Simulation summary

LaMg2Si2 (space group I4/mmm) | r2SCAN meta-GGA | La 5d electron count per atom (filled states) 2.4 | mean energy of the filled lanthanum 5d states measured from the Fermi level -2.17 eV | La 4f electron count per atom (filled states) 0.2 | mean energy of the filled lanthanum 4f states measured from the Fermi level -1.48 eV | Si 3p electron count per atom (filled states) 3.5 | mean energy of the filled silicon 3p states measured from the Fermi level -2.70 eV
chalcopyrite AGSe | r2SCAN meta-GGA | Ag 4d electron count per atom (filled states) 9.9 | centre of gravity of the occupied Ag 4d states with respect to the top of the valence band -3.21 eV | Ga 4s electron count per atom (filled states) 1.0 | centre of gravity of the occupied Ga 4s states with respect to the top of the valence band -7.52 eV | Ga 4p electron count per atom (filled states) 1.7 | Se 4p electron count per atom (filled states) 4.6
VMoIrPt (space group Pmmm) | r2SCAN meta-GGA | Pt 5d electron count per atom (filled states) 8.8 | mean energy of the filled platinum 5d states measured from the Fermi level -4.51 eV
PtAlTeO6 (space group P42nm) | r2SCAN meta-GGA | Pt 5d electron count per atom (filled states) 7.6 | mean energy of the filled platinum 5d states measured from the Fermi level -5.21 eV | Al 3p electron count per atom (filled states) 0.6 | mean energy of the filled aluminum 3p states measured from the Fermi level -6.77 eV | Te 5s electron count per atom (filled states) 1.2 | mean energy of the filled tellurium 5s states measured from the Fermi level -10.69 eV
MnIr3 (space group Pm-3m) | r2SCAN meta-GGA | Mn 3d electron count per atom (filled states) 5.6 | mean energy of the filled manganese 3d states measured from the Fermi level -2.80 eV | Ir 5d electron count per atom (filled states) 7.9 | mean energy of the filled iridium 5d states measured from the Fermi level -3.49 eV
Y4AlTe3 (space group Cmmm) | r²SCAN+rVV10 | Te 5p electron count per atom (filled states) 4.5 | mean energy of the filled tellurium 5p states measured from the Fermi level -4.19 eV
antimony (space group Cmce) | r²SCAN+rVV10 | Sb 5s electron count per atom (filled states) 1.8 | mean energy of the filled antimony 5s states measured from the Fermi level -9.11 eV | Sb 5p electron count per atom (filled states) 3.2 | mean energy of the filled antimony 5p states measured from the Fermi level -2.98 eV
Sc4Ru7Ge6 (space group Im-3m) | r2SCAN meta-GGA | Sc 3d electron count per atom (filled states) 1.8 | mean energy of the filled scandium 3d states measured from the Fermi level -2.25 eV | Ru 4d electron count per atom (filled states) 7.4 | mean energy of the filled ruthenium 4d states measured from the Fermi level -2.24 eV | Ge 4s electron count per atom (filled states) 1.4 | mean energy of the filled germanium 4s states measured from the Fermi level -9.03 eV
NaSrAs (space group Pnma) | r²SCAN+rVV10 | As 4s electron count per atom (filled states) 1.8 | centre of gravity of the occupied As 4s states with respect to the top of the valence band -9.18 eV | As 4p electron count per atom (filled states) 4.9 | centre of gravity of the occupied As 4p states with respect to the top of the valence band -1.09 eV
Ti2AlN (space group R3m) | r2SCAN meta-GGA | Ti 3d electron count per atom (filled states) 2.8 | mean energy of the filled titanium 3d states measured from the Fermi level -2.39 eV | Al 3p electron count per atom (filled states) 2.3 | mean energy of the filled aluminum 3p states measured from the Fermi level -2.94 eV | N 2p electron count per atom (filled states) 4.1 | mean energy of the filled nitrogen 2p states measured from the Fermi level -5.50 eV
TaMo2Te4Se2 (space group R3m) | r²SCAN+rVV10 | Ta 5d electron count per atom (filled states) 3.8 | Mo 4d electron count per atom (filled states) 5.5 | mean energy of the filled molybdenum 4d states measured from the Fermi level -2.18 eV | Te 5s electron count per atom (filled states) 1.8 | mean energy of the filled tellurium 5s states measured from the Fermi level -11.19 eV | Te 5p electron count per atom (filled states) 4.1
Ta3InC2 (space group P63/mmc) | r2SCAN meta-GGA | Ta 5d electron count per atom (filled states) 3.9 | mean energy of the filled tantalum 5d states measured from the Fermi level -3.91 eV | In 5s electron count per atom (filled states) 1.0 | mean energy of the filled indium 5s states measured from the Fermi level -6.46 eV | In 5p electron count per atom (filled states) 2.2 | mean energy of the filled indium 5p states measured from the Fermi level -3.94 eV
BFO (space group R-3) | r²SCAN+U | Bi 6s electron count per atom (filled states) 1.6 | centre of gravity of the occupied Bi 6s states with respect to the top of the valence band -8.62 eV | Bi 6p electron count per atom (filled states) 1.5 | centre of gravity of the occupied Bi 6p states with respect to the top of the valence band -3.38 eV | Fe 3d electron count per atom (filled states) 5.6 | centre of gravity of the occupied Fe 3d states with respect to the top of the valence band -5.77 eV
Ti4SbAs2P (space group P-3m1) | r2SCAN meta-GGA | As 4s electron count per atom (filled states) 1.6 | mean energy of the filled arsenic 4s states measured from the Fermi level -11.41 eV | As 4p electron count per atom (filled states) 3.9 | mean energy of the filled arsenic 4p states measured from the Fermi level -3.45 eV | P 3p electron count per atom (filled states) 3.9 | mean energy of the filled phosphorus 3p states measured from the Fermi level -4.08 eV
GaCrAsO6 (space group P42nm) | r²SCAN+U | As 4s electron count per atom (filled states) 0.7 | centre of gravity of the occupied As 4s states with respect to the top of the valence band -10.25 eV | As 4p electron count per atom (filled states) 1.2 | centre of gravity of the occupied As 4p states with respect to the top of the valence band -6.28 eV | O 2p electron count per atom (filled states) 4.9 | centre of gravity of the occupied O 2p states with respect to the top of the valence band -3.47 eV
WRuB4 (space group P-6m2) | r2SCAN meta-GGA | W 5d electron count per atom (filled states) 4.8 | mean energy of the filled tungsten 5d states measured from the Fermi level -3.31 eV | Ru 4d electron count per atom (filled states) 7.0 | mean energy of the filled ruthenium 4d states measured from the Fermi level -3.90 eV | B 2p electron count per atom (filled states) 2.4 | mean energy of the filled boron 2p states measured from the Fermi level -4.88 eV
Hf3MnPt12 (space group P4/mmm) | r2SCAN meta-GGA | Hf 5d electron count per atom (filled states) 2.9 | mean energy of the filled hafnium 5d states measured from the Fermi level -3.98 eV | Mn 3d electron count per atom (filled states) 5.4 | mean energy of the filled manganese 3d states measured from the Fermi level -2.91 eV | Pt 5d electron count per atom (filled states) 9.0 | mean energy of the filled platinum 5d states measured from the Fermi level -3.64 eV
Li2SrPaF8 (space group I-4) | r2SCAN meta-GGA | Pa 6d electron count per atom (filled states) 1.1 | centre of gravity of the occupied Pa 6d states with respect to the top of the valence band -7.49 eV | Pa 5f electron count per atom (filled states) 1.6 | centre of gravity of the occupied Pa 5f states with respect to the top of the valence band -2.48 eV | F 2p electron count per atom (filled states) 5.6 | centre of gravity of the occupied F 2p states with respect to the top of the valence band -6.43 eV
C11H15Cl2NO2 (space group P21) | r²SCAN+rVV10 | C 2p electron count per atom (filled states) 2.8 | centre of gravity of the occupied C 2p states with respect to the top of the valence band -4.51 eV | H 1s electron count per atom (filled states) 0.6 | centre of gravity of the occupied H 1s states with respect to the top of the valence band -5.38 eV | O 2p electron count per atom (filled states) 4.7 | centre of gravity of the occupied O 2p states with respect to the top of the valence band -3.73 eV
CuMgPtO4 (space group Imma) | r²SCAN+U | Cu 3d electron count per atom (filled states) 9.2 | centre of gravity of the occupied Cu 3d states with respect to the top of the valence band -4.10 eV | Pt 5d electron count per atom (filled states) 7.6 | centre of gravity of the occupied Pt 5d states with respect to the top of the valence band -4.09 eV | O 2p electron count per atom (filled states) 5.1 | centre of gravity of the occupied O 2p states with respect to the top of the valence band -3.97 eV
Sc2CoAgC (space group P4/mmm) | r2SCAN meta-GGA | Sc 3d electron count per atom (filled states) 1.8 | mean energy of the filled scandium 3d states measured from the Fermi level -2.31 eV | Co 3d electron count per atom (filled states) 7.7 | mean energy of the filled cobalt 3d states measured from the Fermi level -2.35 eV | Ag 4d electron count per atom (filled states) 9.7 | mean energy of the filled silver 4d states measured from the Fermi level -5.32 eV
C13H11NO4 (space group P-1) | r²SCAN+rVV10 | C 2p electron count per atom (filled states) 2.6 | centre of gravity of the occupied C 2p states with respect to the top of the valence band -5.20 eV | H 1s electron count per atom (filled states) 0.7 | centre of gravity of the occupied H 1s states with respect to the top of the valence band -5.52 eV | O 2p electron count per atom (filled states) 4.5 | centre of gravity of the occupied O 2p states with respect to the top of the valence band -4.55 eV
Bi2FeO6 (space group P321) | r²SCAN+U | O 2p electron count per atom (filled states) 5.0 | mean energy of the filled oxygen 2p states measured from the Fermi level -3.29 eV
LuPa2O6 (space group Immm) | r2SCAN meta-GGA | Lu 5d electron count per atom (filled states) 1.1 | mean energy of the filled lutetium 5d states measured from the Fermi level -6.28 eV | Lu 4f electron count per atom (filled states) 14 | mean energy of the filled lutetium 4f states measured from the Fermi level -5.48 eV | Pa 6d electron count per atom (filled states) 1.4 | mean energy of the filled protactinium 6d states measured from the Fermi level -6.87 eV
C16H20Mo6N6O22Zn (space group P-1) | r²SCAN+rVV10 | Zn 3d electron count per atom (filled states) 9.9 | centre of gravity of the occupied Zn 3d states with respect to the top of the valence band -3.77 eV | Mo 4d electron count per atom (filled states) 3.4 | centre of gravity of the occupied Mo 4d states with respect to the top of the valence band -4.12 eV | C 2p electron count per atom (filled states) 2.8 | centre of gravity of the occupied C 2p states with respect to the top of the valence band -4.65 eV
Sc12Ni6Ag (space group Im-3) | r2SCAN meta-GGA | Sc 3d electron count per atom (filled states) 1.9 | mean energy of the filled scandium 3d states measured from the Fermi level -1.45 eV | Ni 3d electron count per atom (filled states) 8.9 | mean energy of the filled nickel 3d states measured from the Fermi level -2.25 eV | Ag 4d electron count per atom (filled states) 9.7 | mean energy of the filled silver 4d states measured from the Fermi level -5.06 eV
Ba3Ga4Ge2 (space group C2/m) | r2SCAN meta-GGA | Ba 5p electron count per atom (filled states) 6.0 | mean energy of the filled barium 5p states measured from the Fermi level -13.81 eV | Ga 4s electron count per atom (filled states) 1.2 | mean energy of the filled gallium 4s states measured from the Fermi level -6.70 eV | Ga 4p electron count per atom (filled states) 2.6 | mean energy of the filled gallium 4p states measured from the Fermi level -2.63 eV
C6H8N2O4 (space group P21/c) | r²SCAN+rVV10 | N 2p electron count per atom (filled states) 1.9 | centre of gravity of the occupied N 2p states with respect to the top of the valence band -7.43 eV
C23H24Cl2CoN5O2P (space group P1) | r²SCAN+rVV10 | Cl 3p electron count per atom (filled states) 5.7 | centre of gravity of the occupied Cl 3p states with respect to the top of the valence band -2.19 eV
BaCa2Si6 (space group Immm) | r2SCAN meta-GGA | Ba 5p electron count per atom (filled states) 6.0 | mean energy of the filled barium 5p states measured from the Fermi level -14.33 eV | Si 3p electron count per atom (filled states) 3.3 | mean energy of the filled silicon 3p states measured from the Fermi level -3.50 eV
TlGaSb2O8 (space group Cmmm) | r2SCAN meta-GGA | O 2p electron count per atom (filled states) 5.0 | centre of gravity of the occupied O 2p states with respect to the top of the valence band -2.62 eV
Y2MgPt3Ga4 (space group P-4m2) | r2SCAN meta-GGA | Ga 4p electron count per atom (filled states) 2.4 | mean energy of the filled gallium 4p states measured from the Fermi level -3.15 eV